{"formula": "LiCuB3N3I2", "sg": "P2", "xc": "r2SCAN+rVV10", "magnetization M [μB/atom]": 0.00}
{"formula": "Cs4ZnSb2", "sg": "R-3m, rhombohedral", "xc": "r2SCAN+rVV10", "compression modulus [GPa]": 12}